SiH₃N(CH₃)₂ on NiSi(111) (Ni/Si termination) precovered by 1,4-diisopropyl-1,4-diazabutadiene at 0.6 per nm², 1.54 nm² cell, iPr-dad: 1,4-diisopropyl-1,4-diazabutadiene | rev-vdW-DF2 (remark: this method missed its lab check on clean surfaces; an adsorbed state may be short-lived) | adsorption energy (negative if bound): -1.27 eV